Calculated properties

When the nearest metal to an H on metal at interstitial H (charge -1) in amorphous In-Zn-O with In:Zn = 2:1 is calculated with LAK on r2SCAN geometries (remark: such values missed their lab check; a learned potential made the glass; some sites may ionize in a larger cell; some sites include a lasting rearrangement of the glass; most sites probably have a lower form), the mean absolute ⁶⁷Zn quadrupolar coupling constant C_Q over 16 sites where that atom is Zn is 19.3 MHz, the minimum absolute nuclear quadrupole coupling constant C_Q of zinc-67 among 16 sites where that atom is zinc is 9.7 MHz, the upper end of the range of ⁶⁷Zn C_Q magnitudes across 16 sites occupied by zinc is 27.1 MHz, the 1σ scatter of absolute ⁶⁷Zn C_Q values over 16 sites occupied by Zn is 4.3 MHz, the site-averaged ⁶⁷Zn quadrupolar coupling magnitude abs(C_Q) over 11 sites bonded to 3 O and 1 H is 19.7 MHz and the site-averaged ⁶⁷Zn quadrupolar coupling magnitude abs(C_Q) over 4 sites bonded to 4 O and 1 H is 17.7 MHz.

We ran DD-PBE0 on HSE06 geometries on an Os-on-Ga substitution (OsGa) in gallium phosphide (GaP) (charge 0, spin 1/2, about C3v symmetry, nucleus: Ga with 4 P at 2.36 to 2.37 Å, 3.93 Å from the atom with the most spin, mean of 3 alike) (remark: the isotropic part lacks core polarization) and found that its gallium-69 contact hyperfine constant is 207 MHz and its anisotropic part (A∥ − a_iso)/2 of the ⁶⁹Ga hyperfine interaction is 8.90 MHz.

We ran r2SCAN meta-GGA on Ru substituting for Sc at the coincidence interface of Al3Sc(111) with Ru(0001) (0.87 nm² of interface per solute atom, supercell with 3:13 surface cells, rotation angle 16.1°, in-plane strains in Ru of 2.7% and 2.7%) (remark: this method missed its lab check; an idealized interface, with no sites tried inside the Ru; the conductor would break within itself first) and found that its change in Griffith work of interfacial separation per solute atom (Rice-Wang, negative if embrittling), solute on the Al3Sc fracture surface is 0.11 eV and its solute effect on work of separation, ΔW_sep per unit area, solute on the Al3Sc cleavage surface is 0.02 J/m2.

When P trapped at a vacancy in palladium (Pd) (space group Fm-3m, cubic) (exposed to P2 gas at 1 bar, equilibrium vacancy population, compound formation suppressed) is calculated with RPBE on rescaled r2SCAN geometries (remark: not checked against measurements; run without spin, though r2SCAN would give the crystal moments; beyond the dilute limit, so only a formal value), the common logarithm of the equilibrium P-to-host atom ratio in solid solution at 100 °C is 17.4, the common logarithm of the equilibrium P-to-host atom ratio in solid solution at 400 °C is 8.3 and the common logarithm of the equilibrium P-to-host atom ratio in solid solution at 800 °C is 4.1.

When (Dy, Ta) co-doped rutile TiO2 with 1 Dy and 1 Ta on Ti sites in 16 formula units (lowest-energy arrangement identified, zero stress, space group Cm (No. 8), axes of the ideal rutile cell with a ≤ b) is calculated with PBEsol on r2SCAN+rVV10 geometries (remark: not checked against measurements; the rutile cell can't hold a distortion that may lower it), the mean Z*aa(Ti) is 6.14 e, the average Born effective charge of Ti along the b axis is 6.14 e, the mean Z*cc(Ti) is 7.35 e, the mean Z*aa(Dy) is 4.45 e, the average Born effective charge of Dy along the b axis is 4.45 e and the mean Z*cc(Dy) is 5.02 e.

We ran HSE06 hybrid DFT on a regular C-C bond with added H and OH near the interface of SiO2 on the polar faces of 4H-SiC (model 4) (1.1 Å into the 4H-SiC from its (0001) silicon-face interface with SiO2 (interface 1)) (remark: one site in one model; a lower structure may be missing; the defect moves or rebonds away from this site; a nearby site is lower; a lower state of another sort isn't counted; its depth differs with its charge; this method missed its lab check) and found that its Fermi level above the 4H-SiC VBM at which charge states +2 and +1 have equal formation energy is 0.93 eV.

When the reaction GaCl3(g) → GaCl2* + Cl* (dissociative adsorption; GaCl2 goes to the Al atom and Cl to the N atom) at two bonded surface atoms (bare Al and bare N) on pristine AlN(11-20) (lateral cell size 1.07 nm²) is calculated with r2SCAN+rVV10 (remark: not checked against measurements; other bonds change too), the reaction energy relative to the separated reactants is -0.99 eV.

When one C atom on suspended 1H-WSe2 monolayer with a closest-spaced top–bottom pair of Se vacancies is calculated with transition-state theory on RPBE-D3(0) on r2SCAN+rVV10 geometries (remark: not checked against measurements; bonds of the sheet break open; only between two bound sites, not for getting free; rough, by a factor of ten or more; no tunnelling), the log10 of the rate constant in s⁻¹ for crossing the barrier through the sheet from the landing site at 25 °C is 6.9 and the log10 of the rate constant in s⁻¹ for crossing the barrier through the sheet from the landing site at 400 °C is 10.3.

We ran r2SCAN+rVV10 on an N atom (bonded to 2 C and Zr, and to Hf of the surface; N-C 1.46 to 1.47 Å, N-Zr 2.30 Å, N-surface Hf 2.30 Å) of intact adsorbed ZrCp(NMe2)3 on bare monoclinic-phase HfO2 (-111) substrate (surface concentration Γ = 0.76 nm⁻²) and found that its perpendicular height above the outermost heavy atom of the adsorbate-free substrate is 1.4 Å.

When the 3C polytype of SiC (F-43m) with beryllium substituting for 3.12% of the carbon at a dopant density of 1.5×10²¹ cm⁻³ (periodically repeated neutral impurity with -42m point symmetry, at the pure host's r2SCAN lattice constants, SOC not included) is calculated with HSE06 on r2SCAN geometries (remark: not checked against measurements), the calculated undoped host band gap is 2.223 eV.

When Re on Hf's site in HfSiO4 (space group I41/amd) is calculated with HSE06 hybrid DFT (remark: the carriers may be the host's own; a charge may not be stable), the minimum stable charge state is -3 e.

We ran ωB97M-V/C-PCM//B3LYP-D4 on the aqueous cleavage of the Sn-O bond of Sn(OH)3-OSn(OH)2CH3 (a cluster model of a tin-oxo resist) by HF2⁻ (3 further explicit waters, etchant at 1 mol/L, a path on which the metal first binds the new group) (remark: this method missed its lab check; the metal has fewer neighbors than in many solids, so may react far more easily than its film; the metal may hold too few waters; ωB97M-V's barriers on metals are below measured ones; forms with a further bridge, which can be much lower, were left out) and found that its ΔG‡(25 °C, largest rise from reactants or any earlier minimum) is 48.5 kJ/mol and its log10 k (Eyring, per bond, k in s⁻¹, 25 °C, 1 M etchant) is 4.3.